| compound | case | functional | shortest hafnium–hydrogen distance, from the molecule to an inhibitor [Å] | height of the precursor Hf atom above the topmost heavy atom of the undisturbed layer [Å] | net Bader charge of the adsorbed molecule [e] |
|---|---|---|---|---|---|
| (0001) surface of wurtzite CoO bearing 5.7 bridging OH groups per square nanometre, representing cobalt native oxide | tetrakis(dimethylamido)hafnium adsorbed on a full inhibitor layer of bis(dimethylamino)dimethylsilane (bound by SiMe2(NMe2)2 + H* → SiC4H12N* + C2H7N; 2.8 per nm²), 1.40 nm² cell | r2SCAN+rVV10 | 3.24 | 3.7 | 0.01 |